DFT results

Q: What does r²SCAN give for the Ti4In2CN(10-10) surface (P-3m1, No. 164)?
A: The work function is 3.97 eV.

Q: What does r²SCAN give for Pd2Te3 (R-3m, No. 166)?
A: The total magnetic moment per atom is 0.00 μ_B/atom.

Task: estimate the r²SCAN+rVV10 result for the Mo8BrF47(103) surface (I4mm, No. 107) (remark: perhaps lowered by a distortion).
Answer: E_surf 0.04 J/m²

Q: What does HSE06 with spin-orbit coupling give for AgCuGa2O4 (P-6m2, No. 187)?
A: The difference between the direct and fundamental band gaps (HSE06+SOC) is 1.34 eV and the HSE06 band gap reduction due to spin-orbit coupling is 0.00 eV.